First-principles data

Task: estimate the hybrid DFT (HSE06) result for Ce substituting for Zr (Ce_{Zr}) in zircon (ZrSiO4) (remark: less sure for a partly filled d or f shell; the host's gap may be too narrow; not checked against measurements).
Answer: transition level above valence band (0/-1) 3.62 eV and transition level below conduction band (0/-1) 2.84 eV

Task: estimate the DFT (r2SCAN) result for an O atom (bonded to 3 Ga; 3.65 Å from the defect) at interstitial H (charge -1; as a hydroxyl; nearest metals Ga at 2.5 Å, Ga at 2.5 Å, Ga at 2.7 Å, Ga at 2.9 Å and Ga at 3.1 Å) in Ga2O3 in the amorphous state (remark: not checked against measurements; a learned potential made the glass; metals trap two of the electrons; without the cell's charged background, about 0.2 eV higher per unit of positive charge; with the core hole its sign may differ).
Answer: initial-state O 1s binding-energy shift (relative to its element's mean in the defect-free film) 0.41 eV and initial-state O 1s binding-energy shift (relative to the same atom without the defect) 0.05 eV

Task: estimate the DFT (r2SCAN) result for the Al–H complex (Al_{Zn}–H_{i}) in zinc blende ZnS (charge 0, C3v symmetry, local vibrational mode: the 2nd highest of 5, a bend or wag of H across its bond to Al, 2-fold degenerate).
Answer: harmonic wavenumber 906 cm-1, harmonic wavenumber (64-site cell, one k-point) 911 cm-1 and harmonic wavenumber (D in place of the defect's H) 651 cm-1

Q: What does HSE06 ΔSCF on r2SCAN+rVV10 geometries give for an O atom (in C5H7O2; bonded to 2 C) of reacted acetylacetone (enol) (split into C5H7O2 (on C) and H (on C)) on clean diamond(100)-(2×1) surface with symmetric dimers (areal coverage of 0.99 per square nanometer) (remark: not checked against measurements; other products may be lower)?
A: The core-level O 1s binding-energy shift (relative to O bonded to C in gaseous Hacac) is 0.23 eV.

Task: estimate the DFT (r2SCAN) result for the Fe–In complex (Fe_{Ga}–In_{Ga}) in GaN (net spin moment: 4 μB for charge +1, 5 μB for charge 0).
Answer: mass-weighted displacement ΔQ between the charge states (+1/0) 1.02 amu^½ Å and largest displacement of an atom between the charge states (+1/0) 0.08 Å

Task: estimate the DFT-PBEsol result for the band of the bend of OH bonded to Al and In (one mode per cell) at the reacting site before the step O-H* + O-AlMe2* → (O)2AlMe* + CH4 (earlier: AlMe3 monomer binds at O-H and loses Me as CH4) on amorphous InGaZnO4 with 6.9 OH/nm² (simulation cell of 1.2 nm²) (remark: such values missed their lab check in r2SCAN+rVV10; one small patch, and a learned potential made the glass).
Answer: harmonic wavenumber 784 cm-1

Task: estimate the DFT (r2SCAN) result for a Ga atom (bonded to 4 O; 2.64 Å from the defect) at an O vacancy (charge +2; the missing O was bonded to 1 In and 2 Ga; nearest metals Ga at 2.1 Å, In at 2.1 Å, Ga at 2.6 Å, Ga at 3.0 Å and In at 3.5 Å) in amorphous In-Ga-Zn oxide (In:Ga:Zn = 1:4:1) (remark: not checked against measurements; a learned potential made the glass; without the cell's charged background, about 0.2 eV higher per unit of positive charge; with the core hole its sign may differ).
Answer: initial-state Ga 1s binding-energy shift (relative to its element's mean in the defect-free film) 0.51 eV and initial-state Ga 1s binding-energy shift (relative to the same atom without the defect) 0.42 eV

Q: What does DFT-PBEsol give for the band of the Si-O stretch of OH bonded to Si (the 3rd highest in wavenumber of 3 such; one mode per cell) at the reacting site after the step O-H* + Si(nPr)(OMe)3 → O-Si(OMe)3* + C3H8 on hydroxylated α-cristobalite SiO2(101) (single silanols, 4.9 OH/nm²) (simulation cell of 1.6 nm²) (remark: such values missed their lab check in r2SCAN+rVV10; the product may have lower forms)?
A: The harmonic wavenumber is 893 cm-1.

Q: What does PBEsol ΔSCF on HSE06 geometries give for an added N atom (bonded to 2 H at 1.00 to 1.01 Å and 1 Si at 1.71 Å; 0.2 Å into the amorphous SiO2 from the interface) at a Si dangling bond (backed by three Si, a centre of the Pb family) with added NH2 (charge 0; 0.1 Å into the amorphous SiO2 from the interface) in a stack of SiO2 on Si(001) (model 3) (remark: atoms' shifts narrowly missed their lab check; one small model of the interface)?
A: The core-level N 1s binding energy (from the valence band maximum of Si, calibrated to one measured line) is 397.71 eV.

Q: What does DFT (r2SCAN) give for ZrO2 (polar orthorhombic Pca2₁) doped with Lu on 6.25% of the cation sublattice and charge-balanced by vacancies on 1.56% of O sites ((111) film, -2% biaxial strain, one Zr30Lu2O63 SQS, lowest-barrier unconstrained switching path found, 32 f.u.) (remark: not checked against measurements; its saddle is one of uniform reversal)?
A: The switching barrier is 20.6 meV per formula unit.

Task: estimate the PBE0-D3(BJ)/SMD//B3LYP-D4 result for the aqueous Si(SiH3)3–Cl + H3O⁺ acid hydrolysis reaction (Si–Cl cleavage, cluster model of Si following a halogen etch) (1 M etchant, 2 more waters treated explicitly, associative channel) (remark: this method missed its lab check; probably too high, as the hydronium must stay beside the bond).
Answer: Gibbs energy of the reactant complex relative to the separated reactants (25 °C) 30.2 kJ/mol, Gibbs energy of the intermediate relative to the separated reactants (adduct, 25 °C) 76.4 kJ/mol and Gibbs energy of the product complex relative to the separated reactants (25 °C) 69.8 kJ/mol

Q: What does DD-PBE0 on HSE06 geometries give for the Zr–vacancy complex (Zr_{Hf}–v_{O}) in o-HfO2 (Pca21) (charge +1, spin 1/2, on the O site with 3 Hf at a mean 2.10 Å, about C1 symmetry, nucleus: Hf with 6 O at 2.03 to 2.18 Å, 3.88 Å from the atom with the most spin) (remark: the electron may be partly the host's own; the isotropic part lacks core polarization)?
A: The isotropic ¹⁷⁷Hf hyperfine coupling a is 96.4 MHz and the axial ¹⁷⁷Hf hyperfine coupling b (A∥ = a + 2b) is 7.86 MHz.

Task: estimate the DFT (LDA) result for Hf-doped layered hexagonal AlN with charge-compensating cation vacancies (Hf on 6.25%, vacancies on 2.08% of cation sites), layers held flat (epitaxially strained to the (0001) plane of the wurtzite phase at -3% biaxial strain, single Al44Hf3N48 SQS) (remark: not checked against measurements).
Answer: lattice constant a 3.029 Å and lattice constant c 4.627 Å

Q: What does DD-RSH-CAM give for Rh on Pb's site in galena (PbS) (Fm-3m)?
A: The distance from the Rh atom to its nearest neighbour, S (charge +1) is 2.43 Å, the displacement of the Rh atom from the lattice site (charge +1) is 0.01 Å, the distance from the Rh atom to its nearest neighbour, S (charge 0) is 2.48 Å, the displacement of the Rh atom from the lattice site (charge 0) is 0.02 Å, the distance from the Rh atom to its nearest neighbour, S (charge -1) is 2.53 Å and the displacement of the Rh atom from the lattice site (charge -1) is 0.64 Å.

Q: What does DD-PBE0 on HSE06 geometries give for the Al–Ta complex (Al_{Zr}–Ta_{Hf}) in ordered Hf0.5Zr0.5O2 (Pc) (polar orthorhombic phase, Hf and Zr in alternate (001) planes, charge -1, spin 1/2, about C1 symmetry, nucleus: Ta with 7 O at 2.01 to 2.29 Å, part of the defect and with the most spin) (remark: transition-metal guests' couplings missed their lab check; the orbital term is left out, and may be large; the isotropic part lacks core polarization)?
A: The axial ¹⁸¹Ta hyperfine coupling b (A∥ = a + 2b) is -74.9 MHz.

Q: What does DFT (r2SCAN) give for C on Si's site near the interface of SiO2 on the polar faces of 4H-SiC (0.9 Å into the amorphous SiO2 from interface 2, the C face, (000-1), of 4H-SiC against SiO2, at a site bonded to 1 C + 3 O) (remark: one site in one model; shallow levels aren't counted)?
A: The stable charge across the gap of 4H-SiC is 0.00 e.

Q: What does RPBE on r2SCAN geometries give for the recoil ejection of AlF from the surface of rearranged form of amorphous Al2O3 with F, then modified (O replaced by 2 F: 0.9 per nm²) (Al at z_top − 3.95 Å (z_top = highest atom), AlF kicked as one unit along the outward normal with its shared ligands, bonded to the surface via 3 Al-O, 1 Al-F and 1 F-Al, A = 1.11 nm², T = 0 K) (remark: not checked against measurements; a learned potential made the glass)?
A: The frozen-atom removal energy (to take neutral AlF far away with every atom frozen) is 11.84 eV.

Task: estimate the r2SCAN on HSE06 geometries result for Sb substituting for Y (Sb_{Y}) in bixbyite Y2O3 (charge +1, spin 1/2, on the Y site with 6 O at a mean 2.28 Å, about C3 symmetry, nucleus: Y with 6 O at 2.27 to 2.31 Å, 5.3 Å from the atom with the most spin, mean of 3 alike) (remark: this charge is never the stable one; the isotropic part lacks core polarization).
Answer: isotropic ⁸⁹Y hyperfine coupling a -1.56 MHz and axial ⁸⁹Y hyperfine coupling b (A∥ = a + 2b) -0.05 MHz

Task: estimate the PBEsol ΔSCF on r2SCAN+rVV10 geometries result for a surface Mg atom (bonded to 5 O, and to N of the adsorbate; 0.1 Å above the adsorbate-free surface's top heavy atom; Mg-O 2.03 to 2.31 Å, Mg-adsorbate N 2.45 Å) beside intact adsorbed W(NtBu)2(NMe2)2 on bare MgO(100) surface (areal coverage of 0.57 per square nanometer) (remark: its lab check passed, but had no case like this).
Answer: core-level Mg 2p3/2 binding-energy shift (relative to the substrate's own line) 0.61 eV

Q: What does r2SCAN+rVV10 give for the reaction Si-CH3 + CH3OH → Si-OCH3 + CH4 of one molecule with one Si-CH3 bond in OSG (SiCOH) with one methyl group per Si atom (modeled as Si22C22O33H66) (TS structure, single representative site, starting from Si-C length 1.84 Å, attacked Si coordination 3 O + 1 C, leaving C coordination 3 H + 1 Si, angles at C of 110, 111 and 112 deg to the bond) (remark: the glass is a bond-switching model)?
A: The imaginary wavenumber with the rest of the glass held still is 1103 cm-1, the distance from the attacked Si to the leaving C is 2.17 Å, the distance from the attacked Si to the molecule's O is 1.77 Å, the distance from the molecule's O to the transferred H is 1.11 Å and the distance from the leaving C to the transferred H is 1.51 Å.

Q: What does hybrid DFT (HSE06) give for a (Si2Al)≡N• dangling bond near the Si3N4/polar Al0.25Ga0.75N interfaces (1.2 Å into the amorphous Si3N4 from interface 1, the metal face, (0001), of Al0.25Ga0.75N against Si3N4, total charge 0, reaction: N-H → bare N + H on a nearby anion) (remark: one path at one site in one model; not checked against measurements)?
A: The forward barrier is 0.78 eV, the reverse barrier is 0.83 eV and the reaction energy (final less initial state) is -0.05 eV.

Q: What does r2SCAN with a full core hole give for an O atom (of a hydroxyl; neighbours Zn at 2.09 Å (which has 4 O), In at 2.16 Å (6 O), Zn at 2.18 Å (6 O); H at 0.977 Å; 0.98 Å from the defect) at interstitial H (charge +1; as a hydroxyl; nearest metals Zn at 2.4 Å, Zn at 2.6 Å, In at 2.7 Å, In at 2.7 Å and In at 2.8 Å) in amorphous InGaZnO_x (In/Ga/Zn molar ratio 2/2/1) (1 eV smearing, energy calibration from the experimental ZnO peak position) (remark: not checked against measurements; a learned potential made the glass)?
A: The peak cross-section of the O K-edge absorption (1st of 3 peaks) is 1.18 Mb, the peak cross-section of the O K-edge absorption (2nd of 3 peaks) is 0.96 Mb and the peak cross-section of the O K-edge absorption (3rd of 3 peaks) is 0.39 Mb.

Q: What does r2SCAN+rVV10 on r2SCAN geometries give for the recoil ejection of S from the surface of GaAs(100)-(2×2), ending in As-S pairs (surface-normal outward recoil, S with 2 S-Ga / 1 S-As bonds to the surface, 0.35 Å below the topmost atom, lateral cell 1.28 nm², 0 K) (remark: not checked against measurements)?
A: The frozen-atom removal energy (to take neutral S far away with every atom frozen) is 6.07 eV.

Task: estimate the DFT (r2SCAN) result for the C–vacancy complex (C_{N}–v_{N}) in AlN (charge +3, Cs symmetry, atom: the defect's C, with 4 Al as neighbours).
Answer: single-atom (Einstein) wavenumber (stiffest axis, with all other atoms held) 788 cm-1, single-atom (Einstein) wavenumber (middle axis, with all other atoms held) 567 cm-1 and single-atom (Einstein) wavenumber (softest axis, with all other atoms held) 476 cm-1

Task: estimate the rev-vdW-DF2 result for HCHO on Mo(110) with 12.5 preadsorbed CO per nm² (A = 1.12 nm²).
Answer: shortest bond from adsorbate C to surface Mo 2.19 Å, shortest bond from adsorbate O to surface Mo 2.09 Å, C-H bond length within the adsorbate 1.09 Å and C-O bond length within the adsorbate 1.42 Å

Task: estimate the r2SCAN ΔSCF on r2SCAN+rVV10 geometries result for a Si atom (bonded to O and 3 C) of intact adsorbed SiMe3(OMe) on clean anatase TiO2(101) (areal coverage of 0.86 per square nanometer) (remark: its lab check passed, but had no case like this).
Answer: core-level Si 2p3/2 binding energy (from the vacuum level of the adsorbate-free surface, calibrated to one measured line) 106.72 eV

Q: What does r2SCAN+rVV10//rev-vdW-DF2 give for dissociation of adsorbed HCl into adsorbed Cl and H on Si-terminated NbSi2(10-12) precovered with 5.2 Cl per nm² (A = 1.53 nm²) (remark: the same calculation in rev-vdW-DF2 missed its lab check on clean surfaces' barriers; the clean surface's value is doubtful)?
A: The energy of the transition state less that on the clean surface, both relative to the gas is 0.17 eV.

Task: estimate the ωB97M-V//ωB97X-D3(BJ) result for gaseous Hf(GeH3)(NMe2)3 (name: tris(dimethylamido)(germyl)hafnium).
Answer: N 2p share of the orbital emptied by vertical ionization 66 %, H 1s share of the orbital emptied by vertical ionization 18 %, Hf 5d share of the orbital emptied by vertical ionization 8 % and root-mean-square radius of the orbital emptied by vertical ionization 1.6 Å

Task: estimate the ωB97M-V/C-PCM//B3LYP-D4 result for Al-N bond breaking by H3PO4(aq) in AlN modeled as an AlCl2(H2O)-NH2 cluster (3 additional explicit water molecules, 1 M etchant, pathway in which the metal first binds the incoming group) (remark: this method missed its lab check; the metal has fewer neighbors than in many solids, so may react far more easily than its film; the metal may hold too few waters; ωB97M-V's barriers on metals are below measured ones).
Answer: Gibbs energy barrier at 25 °C (largest rise from the reactants or any minimum reached first) 65.3 kJ/mol and log10 of the Eyring rate per bond in s⁻¹ (25 °C, 1 mol/L of etchant) 1.3

Q: What does RPBE give for a single iron atom on the (110) face of niobium (remark: the same calculation in r2SCAN+rVV10 missed its lab check on barriers; functionals disagree on its spin)?
A: The hopping diffusion barrier in the easiest direction is 0.309 eV.

Q: What does hybrid DFT (HSE06) give for the V_O + 2H defect close to the SiO2/GaN(1-100) interface (depth in a-SiO2 = 0.7 Å, relative to interface 1) (remark: one site in one model)?
A: The net spin moment (charge state +1) is 1 μB and the largest Hirshfeld spin of one atom, on Ga (charge state +1) is 0.35 μB.

Task: estimate the r2SCAN with HSE06 band edges result for Ta substituting for Ga (Ta_{Ga}) in ordered Ga0.75Al0.25P (P-43m) (atomically ordered alloy).
Answer: highest stable charge 2 e